Computed values

| formula | symmetry | system | functional | remark | result | experimental value |
|---|---|---|---|---|---|---|
| InSiTeS<sub>2</sub> | - | freestanding sheet | HSEsol | - | CBM effective mass 0.50 m0 | - |
| TiNbRu<sub>2</sub>(110) slab | P4/mmm, no. 123 | film 8.6 angstroms in thickness | GAM | - | vacuum work function 4.23 eV | - |
| BeZnS2 | Cm | (010) surface, 7.2 Å film | HSE06 hybrid DFT | - | surface energy per unit area 0.49 J/m2 | - |
| awaruite (Ni<sub>3</sub>Fe) | - | Pt<sub>Fe</sub>, 1 of 8 replaced | r2SCAN meta-GGA | - | DOS near E<sub>F</sub> (about ±0.4 eV) 0.685 states/eV per atom; spin polarization near the Fermi level -59.04 %; net spin magnetic moment per cell 39.48 μ_B; max. atomic spin moment m<sub>s</sub> 3.230 μ_B | - |
| ordered BaCd<sub>0.5</sub>Zn<sub>0.5</sub>OS(11-20) slab | P3m1, no. 156 | film 8.2 angstroms in thickness | r²SCAN+rVV10 | - | electron affinity 1.91 eV | - |
| SiO<sub>2</sub>(001) slab | P2<sub>1</sub>/c, no. 14 | film 4.1 angstroms in thickness | GGA-PBEsol | - | ionisation energy 8.29 eV | SiO2 (amorphous): ionisation energy = 9.4 eV |
| Pt<sub>8</sub>Si | I4/mmm, no. 139 | - | r2SCAN meta-GGA | - | volume 15.0 A^3/atom | - |
| MnSn<sub>2</sub> | I4/mcm, no. 140 | Ca<sub>Mn</sub>, doped with 12.5% calcium | r2SCAN meta-GGA | - | DOS near E<sub>F</sub> (about ±0.4 eV) 0.548 states/eV per atom; spin polarization near the Fermi level -22.71 %; net spin magnetic moment per cell 19.19 μ_B; max. atomic spin moment m<sub>s</sub> 3.533 μ_B | - |
| RbKPdBr<sub>4</sub> | Pmmm, no. 47 | Na<sub>Rb</sub>, 1 of 8 replaced | GAM | doubtful: it includes the strain energy of another functional's geometry | substitutional energy 0.76 eV | - |
| MoFeRhNi(100) slab | I-4m2, no. 119 | film 5.5 angstroms in thickness | r2SCAN meta-GGA | - | net spin moment 0.72 μB/atom | - |
| NbWMo2Si8 | I4/mmm | neutral Si vacancy (next to 1 Mo, 2 Nb, 5 Si and 2 W), 24-atom cell | HSE06 hybrid DFT | - | DOS near E<sub>F</sub> (about ±0.4 eV) 0.299 states/eV per atom | - |
| GaAlAs2 | Cm | neutral As-on-Ga antisite, 40-atom cell | GGA-PBEsol | - | largest displacement magnitude among host-lattice atoms 0.060 Å | - |
| CrB-type NiB | - | Ga<sub>Ni</sub>, 1 of 12 replaced | MACE-MPA-0 (machine-learned potential) | - | substitutional energy 2.13 eV | - |
| Pt<sub>13</sub>Ag<sub>3</sub> | Amm2, no. 38 | neutral Pt<sub>Ag</sub> (next to 2 Ag and 10 Pt), supercell of 32 atoms, under platinum-rich conditions | GGA-PBEsol | - | E<sub>form</sub> 0.16 eV | - |
| Y<sub>10</sub>In<sub>3</sub>Te<sub>3</sub> | P-62m, no. 189 | S<sub>Te</sub>, 1 of 6 replaced | TASK | - | DOS near E<sub>F</sub> (about ±0.4 eV) 0.551 states/eV per atom | - |
| Ru<sub>2</sub>O<sub>5</sub> | C2/m, no. 12 | - | GGA-PBEsol | - | lowest optical phonon frequency at Γ (imaginary shown as negative) 171.9 cm^-1 | - |